DFT results

We ran DFT-r2SCAN on fluorite zirconia and found that its net magnetization is 0.00 μB/atom. When Li2CaSn [P63/mmc] is calculated with DFT-PBE, the net magnetization is 0.00 μB/atom. We ran DFT-r2SCAN on BeFeN2 [I-42d, No. 122] and found that its net magnetization is 0.00 μB/atom. When K3TlO3 [P21/c] is calculated with DFT-r2SCAN, the net magnetization is 0.00 μB/atom. We ran r²SCAN+U on TlNiCl3 [P6_3/mmc, No. 194] and found that its net magnetization is 0.00 μB/atom. We ran DFT-r2SCAN on BaFeSiH6 [P-6m2, No. 187] and found that its net magnetization is 0.00 μB/atom. We ran DFT-r2SCAN on EuTaO3 [Pm-3m, No. 221] (remark: the magnetic order is undecided) and found that its net magnetization is 1.40 μB/atom. When La3Pt4Ge4 [Imm2, No. 44] is calculated with DFT-r2SCAN, the net magnetization is 0.00 μB/atom. We ran r²SCAN+rVV10 on TiNS4 [P-1, No. 2] and found that its net magnetization is 0.00 μB/atom. We ran DFT-r2SCAN on Co2NiGe2 [P-6m2, No. 187] and found that its net magnetization is 0.00 μB/atom. We ran DFT-r2SCAN on Co4Fe3S8 [P222, No. 16] and found that its net magnetization is 0.13 μB/atom. We ran DFT-r2SCAN on BaPd5As3 [Cmcm, No. 63] and found that its net magnetization is 0.00 μB/atom. When Na2CuP [Cmcm, No. 63] is calculated with DFT-PBE, the net magnetization is 0.00 μB/atom. We ran r²SCAN+rVV10 on CsPbCl3 [C2/c] and found that its net magnetization is 0.00 μB/atom. We ran DFT-PBE on Cs2PtHg [P-3m1, No. 164] and found that its net magnetization is 0.00 μB/atom. When CsCaBi [P4/nmm, No. 129] is calculated with r²SCAN+rVV10, the net magnetization is 0.00 μB/atom. We ran DFT-r2SCAN on AlV2BO8 [I-4, No. 82] and found that its net magnetization is 0.00 μB/atom. When Pb2CdF6 [I4/mmm, No. 139] is calculated with optB86b-vdW, the net magnetization is 0.00 μB/atom. We ran DFT-r2SCAN on LiBaNpN3 [Cmcm] and found that its net magnetization is 0.00 μB/atom. When CuSnF7 [Imma, No. 74] is calculated with DFT-r2SCAN, the net magnetization is 0.00 μB/atom. When BeB6C [C2/m, No. 12] is calculated with DFT-r2SCAN, the net magnetization is 0.00 μB/atom. When CePt2B [P6_222, No. 180] is calculated with DFT-PBE, the net magnetization is 0.21 μB/atom. We ran DFT-PBE on Cs3TaTe4 [P-42_1c, No. 114] and found that its net magnetization is 0.00 μB/atom. When Na2CuBe3P3 [Cmcm, No. 63] is calculated with r²SCAN+rVV10, the net magnetization is 0.00 μB/atom.